Calculated properties

r2SCAN+U+rVV10 gives Na₆NiBr₆Cl₂ [Fm-3m, cubic] an average nickel spin moment with its induced spin polarisation included of 2 Bohr magnetons. r²SCAN predicts that Zr₂CoN [Cmcm, orthorhombic] (remark: With all its spins parallel, the crystal lies 16 meV per spin above this order in r2SCAN, which is far less than in the model. So its spins don't follow the model, and none of these values can be relied on) has an average cobalt spin moment with its induced spin polarisation included of 0.87 Bohr magnetons. r²SCAN gives Pd₃Pt [Cmmm, orthorhombic] an average platinum spin moment with its induced spin polarisation included of 0.32 Bohr magnetons. r2SCAN+U predicts that MnCr₂TaO₈ [Cmmm, orthorhombic] has an average manganese spin moment with its induced spin polarisation included of 3 Bohr magnetons and an average chromium spin moment with its induced spin polarisation included of 2.5 Bohr magnetons.